DFT results

## single Mn atom on defective monolayer h-BN (divacancy, free-standing), where it lands, in a periodic sheet of 70 atoms
r²SCAN+rVV10 results
ε_HOMO relative to E_vac on the atom's side: -4.87 eV
LUMO level, with the atom-side vacuum level as zero: -3.22 eV

## Cr adatom on free-standing 1H-phase MoS2 monolayer with three missing S columns about a single ring, where it lands, in a periodic sheet of 75 atoms
r²SCAN+rVV10 results
ε_HOMO relative to E_vac on the atom's side: -5.58 eV
LUMO level, with the atom-side vacuum level as zero: -5.16 eV

## single Sb atom on freestanding pristine monolayer 1H-MoS2, where it lands, in a periodic sheet of 81 atoms
r²SCAN+rVV10 results
ε_HOMO relative to E_vac on the atom's side: -4.89 eV
LUMO level, with the atom-side vacuum level as zero: -4.43 eV

## one Al atom on free-standing monolayer 1H-MoTe2 with two Te vacancies, one in each face and as close as they can be, where it lands, in a periodic sheet of 61 atoms
HSE06+rVV10 on r²SCAN+rVV10 geometries results
ε_HOMO relative to E_vac on the atom's side: -5.14 eV
LUMO level, with the atom-side vacuum level as zero: -4.20 eV

## one Cd atom on free-standing monolayer h-BN with a six-atom hole (one ring), where it lands, in a periodic sheet of 66 atoms
HSE06+rVV10 on r²SCAN+rVV10 geometries results
ε_HOMO relative to E_vac on the atom's side: -5.69 eV
LUMO level, with the atom-side vacuum level as zero: -3.73 eV

## single Cr atom on freestanding pristine monolayer 1H-WS2, where it lands, in a periodic sheet of 81 atoms
r²SCAN+rVV10 results
ε_HOMO relative to E_vac on the atom's side: -4.24 eV
LUMO level, with the atom-side vacuum level as zero: -3.93 eV

## one Cd atom on free-standing pristine monolayer 1H-WSe2, where it lands, in a periodic sheet of 81 atoms
HSE06+rVV10 on r²SCAN+rVV10 geometries results
ε_HOMO relative to E_vac on the atom's side: -5.57 eV
LUMO level, with the atom-side vacuum level as zero: -3.50 eV

## Au single atom on pristine InSe monolayer, free-standing, where it lands, in a periodic sheet of 64 atoms
HSE06+rVV10 on r²SCAN+rVV10 geometries results
ε_HOMO relative to E_vac on the atom's side: -5.04 eV
LUMO level, with the atom-side vacuum level as zero: -4.46 eV

## one Co atom on free-standing monolayer 1H-WS2 with two neighbouring S vacancies in the upper face, where it lands from above, in a periodic sheet of 79 atoms
HSE06+rVV10 on r²SCAN+rVV10 geometries results
ε_HOMO relative to E_vac on the atom's side: -5.80 eV
LUMO level, with the atom-side vacuum level as zero: -4.29 eV

## one Fe atom on suspended monolayer 1H-MoS2 where the two S atoms of one column are both exchanged for O, where it lands, in a periodic sheet of 81 atoms
HSE06+rVV10 on r²SCAN+rVV10 geometries results
ε_HOMO relative to E_vac on the atom's side: -4.75 eV
LUMO level, with the atom-side vacuum level as zero: -4.06 eV

## one W atom on a free-standing trigonal-prismatic (1H) MoS2 monolayer lacking one S atom in the upper face and the S atom directly beneath it, where it lands, in a periodic sheet of 79 atoms
HSE06+rVV10 on r²SCAN+rVV10 geometries results
ε_HOMO relative to E_vac on the atom's side: -5.56 eV
LUMO level, with the atom-side vacuum level as zero: -4.41 eV

## one Hf atom on free-standing pristine monolayer InSe, where it lands, in a periodic sheet of 64 atoms
HSE06+rVV10 on r²SCAN+rVV10 geometries results
ε_HOMO relative to E_vac on the atom's side: -5.70 eV
LUMO level, with the atom-side vacuum level as zero: -4.12 eV

## isolated Bi atom on defective free-standing ML GaS (one V_S, upper face), where it lands from above, in a periodic sheet of 63 atoms
HSE06+rVV10 on r²SCAN+rVV10 geometries results
ε_HOMO relative to E_vac on the atom's side: -6.19 eV
LUMO level, with the atom-side vacuum level as zero: -5.21 eV

## one tin atom on an unsupported 1T-phase ZrS2 monolayer with one sulfur vacancy on the upper side, where it lands from above, in a periodic sheet of 47 atoms
r²SCAN+rVV10 results
remark: the spin state depends on the k-mesh
ε_HOMO relative to E_vac on the atom's side: -5.13 eV
LUMO level, with the atom-side vacuum level as zero: -5.02 eV

## one aluminum atom on an unsupported 1T-phase HfSe2 monolayer with one selenium vacancy on the upper side, where it lands from above, in a periodic sheet of 47 atoms
HSE06+rVV10 on r²SCAN+rVV10 geometries results
ε_HOMO relative to E_vac on the atom's side: -4.98 eV
LUMO level, with the atom-side vacuum level as zero: -4.71 eV

## single Hf atom on free-standing monolayer 1H-MoS2 with a V_MoS3 vacancy complex (one Mo and three neighbouring S, cut from the upper face), where it lands from above, in a periodic sheet of 77 atoms
r²SCAN+rVV10 results
ε_HOMO relative to E_vac on the atom's side: -5.97 eV
LUMO level, with the atom-side vacuum level as zero: -5.66 eV

## single Pb atom on freestanding pristine monolayer 1T-ZrS2, where it lands, in a periodic sheet of 48 atoms
HSE06+rVV10 on r²SCAN+rVV10 geometries results
remark: the spin state depends on the k-mesh
ε_HOMO relative to E_vac on the atom's side: -4.65 eV
LUMO level, with the atom-side vacuum level as zero: -4.38 eV

## one Na atom on suspended monolayer 1H-MoS2 where the two S atoms of one column are both exchanged for O, where it lands, in a periodic sheet of 81 atoms
HSE06+rVV10 on r²SCAN+rVV10 geometries results
remark: the spin state depends on the k-mesh
ε_HOMO relative to E_vac on the atom's side: -4.00 eV
LUMO level, with the atom-side vacuum level as zero: -3.69 eV

## single Ir atom on freestanding pristine monolayer 1H-MoSe2, where it lands, in a periodic sheet of 81 atoms
r²SCAN+rVV10 results
ε_HOMO relative to E_vac on the atom's side: -5.06 eV
LUMO level, with the atom-side vacuum level as zero: -4.72 eV

## single Ti atom on free-standing monolayer 1H-WS2 with a V_WS3 vacancy complex (one W and three neighbouring S, cut from the upper face), where it lands from above, in a periodic sheet of 77 atoms
HSE06+rVV10 on r²SCAN+rVV10 geometries results
ε_HOMO relative to E_vac on the atom's side: -6.07 eV
LUMO level, with the atom-side vacuum level as zero: -5.25 eV

## one silver atom on an unsupported 1T-phase SnS2 monolayer with one sulfur vacancy on the upper side, where it lands from above, in a periodic sheet of 47 atoms
HSE06+rVV10 on r²SCAN+rVV10 geometries results
ε_HOMO relative to E_vac on the atom's side: -5.43 eV
LUMO level, with the atom-side vacuum level as zero: -4.92 eV

## one Na atom on a free-standing trigonal-prismatic (1H) MoTe2 monolayer missing one Te atom from its upper face, where it lands from above, in a periodic sheet of 62 atoms
HSE06+rVV10 on r²SCAN+rVV10 geometries results
ε_HOMO relative to E_vac on the atom's side: -4.91 eV
LUMO level, with the atom-side vacuum level as zero: -3.75 eV

## one Mo atom on a free-standing trigonal-prismatic (1H) MoTe2 monolayer lacking one Te atom in the upper face and the Te atom directly beneath it, where it lands, in a periodic sheet of 61 atoms
HSE06+rVV10 on r²SCAN+rVV10 geometries results
ε_HOMO relative to E_vac on the atom's side: -5.04 eV
LUMO level, with the atom-side vacuum level as zero: -4.16 eV

## single Nb atom on freestanding pristine monolayer 1T-ZrS2, where it lands, in a periodic sheet of 48 atoms
r²SCAN+rVV10 results
ε_HOMO relative to E_vac on the atom's side: -5.40 eV
LUMO level, with the atom-side vacuum level as zero: -5.01 eV